Calculated properties

formula  system  theory  Hirshfeld charge of Rh in the first product [e]  new F–H bond length in the second product [angstrom]  Mayer bond order of the new F-H bond in the second product  Hirshfeld charge on F in the second product [e]
Rh(Me-amd)(CO)2(g) + F(g) → Rh(CH3NC(CH2)NCH3)(CO)2(g) + HF(g)  Me-amd: N,N'-dimethylacetamidinate  ωB97X-D3(BJ)  0.22  0.93  0.97  -0.22